Crystal & Symmetry & Case & Functional & Remark & Result \\
\hline
Sc3Ge2N3O4 & #119 & on the lattice of Sc3Si2N3O4 & DFT-r2SCAN & - & mean distance to the nearest neighbour 1.889 Å; mean distance from the Ge site to its 5 nearest neighbours 1.781 Å \\
CrMo3O12 & #6 & on the lattice of WMo3O12 & rVV10 & doubtful & mean distance to the nearest neighbour 1.755 Å; mean distance from the Cr site to its 5 nearest neighbours 1.863 Å \\
Bi2O2S & I4/mmm & on the lattice of Bi2O2Se & DFT-PBEsol & - & mean distance to the nearest neighbour 2.509 Å; mean distance from the S site to its 20 nearest neighbours 3.517 Å \\
InGa2N3 & #8 & -3% uniaxial strain along [010], other dimensions held & DFT-PBEsol & - & mean distance to the nearest neighbour 1.961 Å; shortest distance from In to its first shell of neighbours 2.103 Å; longest distance from In to its first shell of neighbours 2.143 Å \\
Mg2CdZn3O6 & #156 & +2% biaxial strain in the (11-20) plane, other dimensions held & DFT-PBE & - & mean distance to the nearest neighbour 2.191 Å; shortest distance from Cd to its first shell of neighbours 2.372 Å; longest distance from Cd to its first shell of neighbours 2.392 Å \\
ordered GaP0.5As0.5 & #26 & +3.6% uniaxial strain along [010], other dimensions held & DFT-PBE & - & mean distance to the nearest neighbour 2.436 Å; shortest distance from Ga to its first shell of neighbours 2.414 Å; longest distance from Ga to its first shell of neighbours 2.538 Å \\
GeCSi10 & #8 & +2.25% shear strain between [010] and [001] & DFT-PBE & - & mean distance to the nearest neighbour 2.219 Å; shortest distance from Ge to its first shell of neighbours 2.209 Å; longest distance from Ge to its first shell of neighbours 2.454 Å \\
WTeMoO9 & #156 & +4.5% shear strain between [0001] and [1-100] & DFT-PBEsol & - & mean distance to the nearest neighbour 1.844 Å; shortest distance from W to its first shell of neighbours 1.840 Å; longest distance from W to its first shell of neighbours 1.968 Å \\